Computed values

orthorhombic TiNb₇N₈ (space group Pmm2, orthorhombic)
functional: SCAN
remark: doubtful: it includes the strain energy of another functional's geometry
formation energy: -1.41 eV/atom

monoclinic W₃Ge₂Si₄ (space group C2/m, monoclinic)
functional: DFT (PBE)
remark: doubtful: it includes the strain energy of another functional's geometry
formation energy: -0.15 eV/atom